First-principles data

polar orthorhombic Hf0.5Zr0.5O2 (space group 29) with cation-site Sm at 6.25% and compensating O vacancies on 1.56% of the O sublattice (cell and ions relaxed to zero stress, single Hf15Zr15Sm2O63 SQS cell) was studied in HSE06 (remark: not checked against measurements), where its mean optical permittivity equals 4.50. Within HSE06, t-phase (P42/nmc) HfO2 with Zr dopants on 75% of cation sites filling adjacent cation planes in turn, planes normal to b in the polar phase (Zr24Hf8O64 periodic cell, no epitaxial constraint, relaxed lattice) (remark: not checked against measurements) is found to have a mean optical permittivity of 4.67.